| Formula | System | Functional | Remark | Stable charge across the gap of Si0.5Ge0.5 [e] |
|---|---|---|---|---|
| a Si dangling bond (backed by two Si and one Ge) with added O near the interface of SiO2 on Si0.5Ge0.5(001) strained to Si | 0.8 Å into the Si0.5Ge0.5 from interface 2 | HSE06 | one site in one model; shallow levels aren't counted; a lower structure may be missing; the passivant also bonds to other atoms | -1 |